aqueous-phase silicon–nitrogen bond scission by H2PO4⁻ in silicon oxynitride modeled as the Si(OSiH3)(NH2)2-NHSiH3 cluster, 3 additional explicit water molecules, 1 M etchant, associative mechanism / LC-ωPBE-D3(BJ)/SMD//B3LYP-D4 (remark: this method missed its lab check) / ΔG of the reactant complex vs. separated reactants (25 °C): 11.5 kJ/mol / Gibbs energy of activation Δ‡G for TS1 measured from the isolated reactants (formation of the Si-O bond, 25 °C): 28.0 kJ/mol / G(first intermediate, adduct) − G(separated reactants) at 25 °C: -28.1 kJ/mol / ΔG of TS2 vs. separated reactants (H transfer, 25 °C): -6.5 kJ/mol / relative Gibbs energy of the adduct INT2 (25 °C, separated reactants as zero): -18.8 kJ/mol / G(TS3, Si-N breaking) − ΣG(isolated reactants) at 25 °C: 6.6 kJ/mol
an extra Sn atom in amorphous Ti38B25N37, relaxed from the largest voids, mean over sites / r²SCAN (remark: this method missed its lab check; a learned potential made the glass; other atoms move most in some hops; a lower path may be missing; single hops understate the barrier to diffusion) / lowest barrier for a single hop: 2.22 eV / saddle-point solution energy of the lowest-barrier hop vs. bulk Sn: 4.16 eV
NbC (Fm-3m), interstitial Ta / r²SCAN (remark: not checked against measurements; it pushes an atom of Nb off its site) / dissolution energy of Ta, referenced to bulk Ta: 10.03 eV
bilayer of a-SiO2 on top of a-InGaZnO4, added O atom (bonded to 1 O at 1.41 Å, 1 Zn at 2.01 Å and 1 In at 2.33 Å; 6.2 Å into the amorphous InGaZnO4 from the interface) at interstitial O (charge +2; 6.2 Å into the amorphous InGaZnO4 from the interface) in a stack / r2SCAN ΔSCF on HSE06 geometries (remark: atoms' shifts narrowly missed their lab check; one small model of the interface; includes a wider rearrangement of the stack; an unsure alignment; atoms move off their sites) / O 1s binding energy shift relative to the average inside the defect-free amorphous InGaZnO4: 2.21 eV